Calculated properties

monoclinic LiCo$_3$Ni$_4$Si$_{14}$ (space group C2/m, no. 12); r2SCAN; density: 4.97 g/cm³; energy above competing phases: 34 meV/atom; cohesive energy: 4.92 eV/atom; states at Fermi level: 0.12 per eV per atom
orthorhombic Ba$_2$AlSbTe$_5$ (space group Pnma, no. 62); r2SCAN+rVV10; density: 5.41 g/cm³; energy above competing phases: -18 meV/atom; cohesive energy: 3.79 eV/atom
orthorhombic Y$_3$Sb$_2$Te (space group Immm, no. 71); r2SCAN+rVV10; density: 6.01 g/cm³; energy above competing phases: -7 meV/atom; cohesive energy: 5.03 eV/atom; states at Fermi level: 0.30 per eV per atom
trigonal K$_2$LaS$_2$ (space group P-3m1, no. 164); r2SCAN; density: 2.55 g/cm³; cohesive energy: 4.04 eV/atom; states at Fermi level: 0.402 per eV per atom
rhombohedral TlScSe$_2$ (space group R-3m, no. 166); r2SCAN+rVV10; density: 6.58 g/cm³; energy above competing phases: -45 meV/atom; cohesive energy: 4.44 eV/atom
tetragonal Sc$_2$Cu$_2$In (space group P4/mbm, no. 127); r2SCAN; density: 6.16 g/cm³; energy above competing phases: -36 meV/atom; cohesive energy: 4.06 eV/atom; states at Fermi level: 0.62 per eV per atom
Rb5O (space group P-6); optB86b-vdW; density: 2.10 g/cm³; energy above competing phases: 3 meV/atom; states at Fermi level: 0.50 per eV per atom
orthorhombic Ag$_2$Cr$_3$Hf$_4$Si$_3$O$_{24}$ (space group Pnc2, no. 30); r2SCAN; density: 4.68 g/cm³; energy above competing phases: 56 meV/atom; cohesive energy: 6.03 eV/atom
cubic MnAl$_3$N$_4$ (space group P-43m, no. 215); r2SCAN; density: 3.70 g/cm³; energy above competing phases: 164 meV/atom; cohesive energy: 5.35 eV/atom; states at Fermi level: 0.39 per eV per atom
Co3RuB5 (space group I41/amd); r2SCAN; density: 7.71 g/cm³; energy above competing phases: 158 meV/atom; cohesive energy: 5.85 eV/atom; states at Fermi level: 0.41 per eV per atom
Ca6GeO8 (space group Fm-3m); r2SCAN; density: 3.53 g/cm³; energy above competing phases: 71 meV/atom; cohesive energy: 5.56 eV/atom
Tl2PbO2 (space group R-3m); r2SCAN; density: 9.97 g/cm³; cohesive energy: 3.33 eV/atom
monoclinic Mo$_2$AlGe$_3$ (space group C2, no. 5); r2SCAN; density: 8.04 g/cm³; energy above competing phases: 59 meV/atom; cohesive energy: 4.56 eV/atom; states at Fermi level: 0.44 per eV per atom
tetragonal BaNi$_2$F$_6$ (space group P4/m, no. 83); r2SCAN+U; density: 4.90 g/cm³; energy above competing phases: 41 meV/atom
hexagonal NaRh$_3$Ga$_2$ (space group P6/mmm, no. 191); r2SCAN; density: 7.71 g/cm³; energy above competing phases: 176 meV/atom; cohesive energy: 4.17 eV/atom; states at Fermi level: 0.48 per eV per atom
triclinic TlBiNiMnO$_6$ (space group P-1, no. 2); r2SCAN+U; density: 9.15 g/cm³; energy above competing phases: 21 meV/atom
trigonal Sc$_4$Nb$_5$C$_4$N$_5$ (space group P-3m1, no. 164); r2SCAN; density: 6.27 g/cm³; cohesive energy: 7.11 eV/atom; states at Fermi level: 0.246 per eV per atom
rock-salt SnSe (space group Fm-3m); r2SCAN+rVV10; density: 6.12 g/cm³; cohesive energy: 3.52 eV/atom; states at Fermi level: 0.013 per eV per atom [measured: SnSe (Pnma): density = 6.13 g/cm³, cohesive energy = 619 kJ/mol (heats of formation)]
orthorhombic Nb$_3$CAs (space group Cmcm, no. 63); PBEsol; density: 8.37 g/cm³; energy above competing phases: -10 meV/atom; states at Fermi level: 0.49 per eV per atom
MgPtO3 (space group C2/m); r2SCAN; density: 7.63 g/cm³; energy above competing phases: 73 meV/atom; cohesive energy: 4.70 eV/atom
cubic MgAgAs (space group F-43m, no. 216); r2SCAN; density: 5.70 g/cm³; energy above competing phases: 189 meV/atom; cohesive energy: 2.74 eV/atom; states at Fermi level: 0.05 per eV per atom
tetragonal Zn$_3$InO$_4$ (space group I-42m, no. 121); r2SCAN; density: 5.95 g/cm³; energy above competing phases: 128 meV/atom; cohesive energy: 3.73 eV/atom; states at Fermi level: 0.13 per eV per atom
monoclinic FeCoNi$_4$ (space group C2/m, no. 12); r2SCAN; density: 9.02 g/cm³; energy above competing phases: 32 meV/atom; cohesive energy: 4.71 eV/atom; states at Fermi level: 0.64 per eV per atom
CdI2-type MgI2 (space group P-3m1); r2SCAN+rVV10; density: 4.49 g/cm³; energy above competing phases: -654 meV/atom; cohesive energy: 2.80 eV/atom [measured: density = 4.43 g/cm³ (298 K), cohesive energy = 174.3 kcal/mol (298 K)]
AgGaO2 (space group Pna21); r2SCAN; density: 6.39 g/cm³; cohesive energy: 4.18 eV/atom
MnP-type NiSi; PBEsol; density: 6.11 g/cm³; energy above competing phases: -41 meV/atom; states at Fermi level: 0.25 per eV per atom [measured: density = 5.92 g/cm³ (orthorhombic, theoretical density)]
orthorhombic ScSeBr (space group Pmmn, no. 59); r2SCAN+rVV10; density: 4.23 g/cm³; energy above competing phases: 2 meV/atom; cohesive energy: 4.76 eV/atom
hexagonal LaSi$_2$ (space group P6/mmm, no. 191); PBEsol; density: 5.15 g/cm³; energy above competing phases: 26 meV/atom; states at Fermi level: 0.79 per eV per atom [measured: LaSi2 (ThSi2 type, I41/amd): density = 5.17 g/cm³]
tetragonal Cu$_3$Zn$_2$Ga (space group P4/mmm, no. 123); PBEsol; density: 8.63 g/cm³; energy above competing phases: 40 meV/atom; states at Fermi level: 0.23 per eV per atom
tetragonal NH$_4$In$_4$I$_5$ (space group P-4, no. 81); r2SCAN+rVV10; density: 4.99 g/cm³; cohesive energy: 2.76 eV/atom
CuGaSiP2S (space group P31); r2SCAN+rVV10; density: 3.85 g/cm³; energy above competing phases: 9 meV/atom; cohesive energy: 4.15 eV/atom
tetragonal FeCoB$_2$ (space group I-4m2, no. 119); r2SCAN; density: 7.22 g/cm³; energy above competing phases: 7 meV/atom; cohesive energy: 5.71 eV/atom; states at Fermi level: 0.26 per eV per atom